DFT results

Crystal & Space group & Functional & Result \\
\hline
Sc$_{5}$NbC$_{4}$ & C2/m & DFT-r2SCAN & spectral extent of optical hyperbolicity 0.00 eV; ⟨ε$_{2}$^inter⟩ (800–2500 nm) 24 \\
Cs$_{3}$Pm$_{3}$PaS$_{8}$ & R$\bar{3}$m & r2SCAN+rVV10 & average electron effective mass 0.65 mₑ \\
Y$_{4}$GaTe$_{3}$ & P2/c & r2SCAN+rVV10 & mean Bader charge on yttrium atoms 1.66 e; mean Bader charge on gallium atoms -2.22 e; mean Bader charge on tellurium atoms -1.48 e \\
Gd2O2(SeO4) & I-42m & DFT-r2SCAN & occupation n_5d per Gd atom 1.2; occupied Gd 5d band center relative to the valence band maximum -2.16 eV; occupation n_4f per Gd atom 7.1; occupied Gd 4f band center relative to the valence band maximum -2.07 eV; occupation n_4p per Se atom 1.4; occupied Se 4p band center relative to the valence band maximum -5.85 eV \\
LiCrGe$_{2}$O$_{6}$ & C2/c & r2SCAN+U & mean Bader charge on lithium atoms 0.92 e; mean Bader charge on chromium atoms 1.92 e; mean Bader charge on germanium atoms 2.51 e; mean Bader charge on oxygen atoms -1.31 e \\
KNaGa$_{2}$Br$_{8}$ & R$\bar{3}$ & r2SCAN+rVV10 & ΔE$_{f}$ -1.3 eV/atom \\
Ti8MnAl2 & Immm & DFT-r2SCAN & maximum sphere-projected spin moment 0.97 Bohr magnetons \\
Ca2Pt4ZnSi3 & P-4m2 & DFT-r2SCAN & total DOS at the Fermi energy calculated with SOC 0.49 per eV per atom; cohesive energy with SOC 4.98 eV/atom \\
RbSbF$_{5}$ & P1 & DFT-r2SCAN & volume per atom 18 Å³/atom \\
NbCoPd & Cmcm & DFT-r2SCAN & absorption cross section per unit volume of a small sphere in water from 400 to 700 nm 8.2 μm²/μm³; absorption cross section per unit volume of a small sphere in water from 700 to 1350 nm 3.4 μm²/μm³ \\
LiHfNiAl & F$\bar{4}$3m & DFT-r2SCAN & splitting of the top two valence bands 0.37 eV \\
Tl$_{9}$ScTe$_{6}$ & I4/m & r2SCAN+rVV10 & volume per atom 32 Å³/atom \\
Mg2RhGa8 & P4/mmm & DFT-r2SCAN & average Bader volume per Mg atom 6.1 Å3; average Bader volume per Rh atom 19.6 Å3; average Bader volume per Ga atom 19.8 Å3 \\
Mg$_{4}$Sc$_{3}$S$_{8}$ & C2/m & DFT-r2SCAN & CIE L* 49; CIELAB a* -1; b* value -7; C*$_{ab}$ 8 \\
La$_{2}$Pd$_{4}$AgAs$_{3}$ & P$\bar{4}$m2 & DFT-r2SCAN & La 5d partial density of states at the Fermi level per eV per La atom 0.42; La 4f partial density of states at the Fermi level per eV per La atom 0.091; Pd 4d partial density of states at the Fermi level per eV per Pd atom 0.28; Ag 4d partial density of states at the Fermi level per eV per Ag atom 0.045; As 4s partial density of states at the Fermi level per eV per As atom 0.032; As 4p partial density of states at the Fermi level per eV per As atom 0.38 \\
EuZnSi & P6$_{3}$/mmc & DFT-r2SCAN & absorption cross section per unit volume of a small sphere in water from 400 to 700 nm 17 μm²/μm³; absorption cross section per unit volume of a small sphere in water from 700 to 1350 nm 5.2 μm²/μm³ \\
CsLiHfSe$_{3}$ & P2$_{1}$/m & r2SCAN+rVV10 & energy above the convex hull 1 meV/atom; cohesion energy 4.44 eV/atom; mass density 5.48 g/cc; SOC-corrected formation energy -1.572 eV/atom \\
BaCu4F12 & Im-3m & DFT-r2SCAN & occupation n_5p per Ba atom 5.9; centre of gravity of the occupied Ba 5p states with respect to the Fermi energy -10.18 eV; occupation n_3d per Cu atom 8.9; centre of gravity of the occupied Cu 3d states with respect to the Fermi energy -3.55 eV; occupation n_2p per F atom 5.7; centre of gravity of the occupied F 2p states with respect to the Fermi energy -3.72 eV \\
Au7Al2Sn2 & P-1 & DFT-r2SCAN & total DOS at the Fermi energy calculated with SOC 0.32 per eV per atom \\
Li17Ag3Sn6 & P31m & DFT-r2SCAN & Drude plasma frequency 4.18 eV; √⟨v_F²⟩ 6.79 ×10⁵ m/s; electrical resistivity times electron MFP 20.9 ×10⁻¹⁶ Ω m²; ω$_{p}$,min 2.41 eV; largest principal plasma frequency 4.83 eV; resistivity–mean free path product along the best axis 16.5 ×10⁻¹⁶ Ω m² \\
Ba$_{2}$NiCuIn$_{6}$ & R$\bar{3}$m & DFT-r2SCAN & Drude plasma frequency 2.96 eV; √⟨v_F²⟩ 4.83 ×10⁵ m/s; electrical resistivity times electron MFP 30.1 ×10⁻¹⁶ Ω m²; ω$_{p}$,min 2.82 eV; largest principal plasma frequency 3.21 eV; resistivity–mean free path product along the best axis 26.8 ×10⁻¹⁶ Ω m² \\
V$_{3}$W$_{3}$Si$_{2}$ & R32 & DFT-r2SCAN & V–W nearest-neighbor distance 2.39 angstrom; V–Si nearest-neighbor distance 2.64 angstrom \\
Ni(H$_{3}$PO$_{4}$)$_{2}$(H$_{2}$PO$_{4}$)$_{2}$ & P$\bar{1}$ & r2SCAN+U+rVV10 & μ_0M_s 0.081 T \\
Nb$_{6}$IrSb & Pm$\bar{3}$ & DFT-r2SCAN & real part of the dielectric constant at a wavelength of 633 nm -8.7; absorptive part ε$_{2}$ of the complex permittivity for 633 nm light 35 \\
SrSnGeBr6 & P42nm & r2SCAN+rVV10 & mean Bader charge on strontium atoms 1.59 e; mean Bader charge on tin atoms 1.23 e; mean Bader charge on germanium atoms 1.05 e; mean Bader charge on bromine atoms -0.64 e \\
Cs$_{4}$AtCl$_{3}$ & Cmmm & r2SCAN+rVV10 & occupation n_5p per Cs atom 6.0; occupied Cs 5p band center relative to the valence band maximum -7.00 eV; occupation n_6p per At atom 5.7; occupied At 6p band center relative to the valence band maximum -0.32 eV; occupation n_3p per Cl atom 5.8; occupied Cl 3p band center relative to the valence band maximum -1.30 eV \\
Ca$_{3}$Ni$_{2}$Si$_{4}$ & C2/m & DFT-r2SCAN & electric field gradient V$_{zz}$ at Ni 0.77 ×10²¹ V/m²; asymmetry parameter of the electric field gradient at Ni 0.14; magnitude of the Ni quadrupole coupling constant 3.02 MHz; Ni NQR frequency ν$_{NQR}$ (highest line) 1.51 MHz \\
Bi$_{2}$ZnNiO$_{6}$ & P2$_{1}$/c & r2SCAN+U & mass density 8.91 g/cc \\
LaBiCu$_{2}$O$_{2}$S$_{2}$ & P4mm & r2SCAN shifted to the HSE06 gap & calculated absorption onset energy minus bandgap 0.04 eV; direct absorption onset at α = 10 μm⁻¹ 2.78 eV; α$_{direct}$ at λ = 589 nm 3.6 per μm; limiting efficiency of a 0.5-micrometre-thick solar cell based on the direct absorption spectrum 30.2 % \\
YSiBO$_{5}$ & P3$_{1}$21 & DFT-r2SCAN & first-order pressure coefficient of the electronic gap 33.9 meV/GPa; calculated dE_g/d ln V -5.39 eV; calculated derivative of the smallest direct gap with respect to ln V -5.39 eV; K 159 GPa \\
FrTl$_{3}$Br$_{8}$ & P$\bar{3}$m1 & DFT-HSE06 & calculated band gap 2.3 eV \\
Mg$_{5}$Zr$_{7}$ & Cm & DFT-r2SCAN & C$_{44}$ 26.8 GPa; C$_{55}$ 26.9 GPa; C$_{66}$ 30.7 GPa; C$_{15}$ -9.0 GPa; C$_{25}$ 8.3 GPa; C$_{35}$ -0.4 GPa \\